{"compound": "amorphous InGaZnO4 (cooled at 270 K/ps)", "system": "In atom (bonded to 5 O at 2.06 to 2.31 Å), defect-free, quenched sample 7", "method": "HSE06 on r²SCAN geometries", "remark": "such values missed their lab check, which had only other elements; a learned potential made the glass", "¹¹⁵In quadrupolar coupling constant C_Q [MHz]": -221}